Simulation summary

## SrNi6Al6TiO18 (space group R-3)
HSE06 results
total magnetic moment per atom: 0.00 μB per atom

## Li13Ti15C135 (space group Cmmm)
r2SCAN results
total magnetic moment per atom: 0.00 μB per atom

## Ta2Zn4N (space group P6_3/mmc)
r2SCAN results
total magnetic moment per atom: 0.00 μB per atom

## LiNiMnRuO6 (space group R3)
r2SCAN+U results
total magnetic moment per atom: 0.40 μB per atom

## MnTi2Se6 (space group P-31m)
r2SCAN+rVV10 results
remark: the magnetic order is undecided
total magnetic moment per atom: 0.33 μB per atom

## Hf3ZrCrFeAl6 (space group Pm)
r2SCAN results
total magnetic moment per atom: 0.00 μB per atom

## NbP (space group I4_1md)
r2SCAN results
total magnetic moment per atom: 0.00 μB per atom

## Ba2NiSeO6 (space group P6_3mc)
HSE06 results
total magnetic moment per atom: 0.00 μB per atom

## BeMnF6 (space group Imm2)
r2SCAN+U results
total magnetic moment per atom: 0.00 μB per atom

## Mn2GeWO6 (space group P1)
r2SCAN+U results
total magnetic moment per atom: 0.00 μB per atom

## Ga2GeSb (space group R3m)
r2SCAN+rVV10 results
total magnetic moment per atom: 0.00 μB per atom

## Mg2HfMoCo4 (space group P4/mmm)
r2SCAN results
total magnetic moment per atom: 0.00 μB per atom